Computed values

Na2SnGeF4Br2 in Pm | DFT (PBEsol) (remark: doubtful: the cell and its end members may not have kept one structure) | energy of mixing ΔE$_{mix}$ (reference states: NaSnF$_{2}$Br and NaGeF$_{2}$Br, both in space group P21/m) 2.732 meV per atom